Calculated properties

Task: estimate the PBE result for Pb1 Se1 Sn1 Te1 (P4/mmm, No. 123).
Answer: lowest optical phonon at the zone centre (negative if imaginary) -81.25 cm⁻¹

Task: estimate the PBE result for Ge3 N4 (I$\bar{4}$3d, No. 220).
Answer: lattice constant a 6.874 Å, density 5.602 g/cm³ and mean distance to the nearest neighbour 1.864 Å
As measured, Ge3 N4 (phase not stated) has a density of 5.2 g/cm³.